Calculated properties

1. W2Se3Te, sheet: r²SCAN (remark: doubtful) EA 3.44 eV